{"compound": "CGaHfTa", "space_group": "#164", "system": "point defect In_Ga, 1 in 8", "method": "hybrid DFT (HSE06)", "substitution energy [eV]": 0.52}
{"compound": "ZrNbW4", "space_group": "F-43m", "system": "Ta substituting for Zr, 1 in 4", "method": "BLYP", "remark": "doubtful: it includes the strain energy of another functional's geometry", "substitution energy [eV]": 0.84}
{"compound": "Sc4Al3N7", "space_group": "Cm", "system": "O substituting for N (site 4 of 7), 1 in 21", "method": "DFT (PBEsol)", "remark": "doubtful", "substitution energy [eV]": -2.83}
{"compound": "Ag5Ca4Mg", "space_group": "#123", "system": "point defect Sn_Mg, 1 in 4", "method": "DFT (LDA)", "remark": "doubtful: it includes the strain energy of another functional's geometry", "substitution energy [eV]": 0.24}
{"compound": "inverse perovskite Ba3OPb", "space_group": "#221", "system": "point defect Sb_Pb, 1 in 7", "method": "SevenNet-l3i5 (machine-learned potential)", "substitution energy [eV]": -0.92}
{"compound": "pyrochlore iridate Ir2Lu2O7", "system": "point defect P_O (next to 4 Lu), 1 in 28", "method": "DFT (r2SCAN)", "substitution energy [eV]": 9.20}
{"compound": "NpOSe", "space_group": "#129", "system": "point defect Sb_Se, 1 in 8", "method": "DFT (PBEsol)", "substitution energy [eV]": 2.18}
{"compound": "AuGa", "space_group": "#62", "system": "point defect Pt_Au, 1 in 16", "method": "DFT (r2SCAN)", "substitution energy [eV]": -1.11}
{"compound": "Ti2Mo5", "space_group": "R-3m", "system": "Pb substituting for Mo (site 2 of 3), 1 in 20", "method": "DFT (PBEsol)", "substitution energy [eV]": 1.81}
{"compound": "CaAgRhH6", "space_group": "F-43m", "system": "Ni substituting for Rh, 1 in 4", "method": "SCAN", "remark": "doubtful: it includes the strain energy of another functional's geometry", "substitution energy [eV]": 2.24}
{"compound": "NbV4Zr", "space_group": "#216", "system": "point defect Mn_V, 1 in 16", "method": "PET-OMat-S (machine-learned potential)", "substitution energy [eV]": -0.89}
{"compound": "B2CoN2NiY2", "space_group": "#115", "system": "point defect Mn_Co, 1 in 4", "method": "r2SCAN+rVV10", "substitution energy [eV]": 0.62}
{"compound": "zeta-Cu10Sn3", "space_group": "#176", "system": "point defect Mn_Cu (site 1 of 4), 1 in 20", "method": "DFT (LDA)", "substitution energy [eV]": 1.04}
{"compound": "AgCu2O4", "space_group": "#15", "system": "point defect N_O, 1 in 16", "method": "DFT (r2SCAN)", "substitution energy [eV]": 3.12}
{"compound": "A15 InNb3", "system": "point defect Au_Nb, 1 in 24", "method": "r2SCAN+rVV10", "substitution energy [eV]": -0.45}
{"compound": "BC4CuN4", "space_group": "#215", "system": "point defect Ir_Cu, 1 in 4", "method": "hybrid DFT (HSE06)", "substitution energy [eV]": 1.83}
{"compound": "Cu3Ni13", "space_group": "#38", "system": "point defect Co_Ni (site 2 of 7), 1 in 26", "method": "DFT (LDA)", "remark": "doubtful: it includes the strain energy of another functional's geometry", "substitution energy [eV]": 0.07}
{"compound": "ordered Cd0.5Zn0.5O", "space_group": "#122", "system": "point defect Cu_Zn, 1 in 8", "method": "r2SCAN+D4", "remark": "doubtful: the run may have ended in a false, metastable or unconverged electronic or spin state", "substitution energy [eV]": 2.71}
{"compound": "Ta2NbMoS8", "space_group": "Pmm2", "system": "Br substituting for S (next to 2 Mo and 1 Ta), 1 in 16", "method": "DFT (LDA)", "remark": "doubtful: it includes the strain energy of another functional's geometry", "substitution energy [eV]": -0.22}
{"compound": "AuC2SV4", "space_group": "#187", "system": "point defect Ti_V (site 2 of 2), 1 in 16", "method": "DFT (r2SCAN)", "substitution energy [eV]": -0.88}
{"compound": "beta-O4SnW", "system": "point defect In_Sn, 1 in 4", "method": "rSCAN", "remark": "doubtful: it includes the strain energy of another functional's geometry", "substitution energy [eV]": 0.76}
{"compound": "Ta3Al2C", "space_group": "P4132", "system": "S substituting for C, 1 in 4", "method": "N12", "substitution energy [eV]": 0.67}
{"compound": "ordered PtS1.6Se0.4", "space_group": "#164", "system": "point defect Br_Se, 1 in 6", "method": "HSE06+D3(BJ)", "remark": "doubtful: it includes the strain energy of another functional's geometry", "substitution energy [eV]": 0.92}
{"compound": "Al2CNb3", "space_group": "#213", "system": "point defect Se_C, 1 in 4", "method": "DFT (LDA)", "remark": "doubtful: it includes the strain energy of another functional's geometry", "substitution energy [eV]": 1.33}
{"compound": "beta-Nb2C", "space_group": "P-31m", "system": "Lu substituting for Nb, 1 in 18", "method": "DFT (PBEsol)", "substitution energy [eV]": 1.13}
{"compound": "V3Mo4", "space_group": "R-3", "system": "Re substituting for Mo (next to 2 Mo and 6 V), 1 in 16", "method": "DFT (r2SCAN)", "substitution energy [eV]": -0.68}
{"compound": "Co2WSi2", "space_group": "I4/mmm", "system": "Nb substituting for W, 1 in 5", "method": "BEEF-vdW", "remark": "doubtful: it includes the strain energy of another functional's geometry", "substitution energy [eV]": -2.05}
{"compound": "SbSc5Se4", "space_group": "#12", "system": "point defect Cl_Se (site 1 of 2), 1 in 12", "method": "DFT (PBEsol)", "substitution energy [eV]": 0.80}
{"compound": "wurtzite-stannite Cu2Se4SiZn", "system": "point defect Cd_Zn, 1 in 4", "method": "DFT (PBEsol)", "substitution energy [eV]": 0.21}
{"compound": "GeSi5Sn6", "space_group": "#6", "system": "point defect Sb_Sn (site 3 of 6), 1 in 12", "method": "hybrid DFT (HSE06)", "remark": "doubtful: it includes the strain energy of another functional's geometry", "substitution energy [eV]": 0.44}
{"compound": "Pd3RuSc4", "space_group": "#123", "system": "point defect Fe_Ru, 1 in 4", "method": "vdW-DF2", "remark": "doubtful: it includes the strain energy of another functional's geometry", "substitution energy [eV]": 1.04}
{"compound": "GaSiTe4", "space_group": "#82", "system": "point defect Al_Ga, 1 in 8", "method": "DFT (r2SCAN)", "substitution energy [eV]": -0.32}